Computed values

According to r²SCAN+U+rVV10, orthorhombic MnRhO2(SeO3) [No. 33] has an E_f of -1.26 eV/atom.
At the r²SCAN level, trigonal W3SiN5 [No. 162] shows an E_f of -0.73 eV/atom.
At the r²SCAN level, trigonal HfZr3W2Re6 [No. 156] shows an E_f of -0.35 eV/atom.
According to r²SCAN, SrZnSb3 [C2/m] has an E_f of -0.55 eV/atom.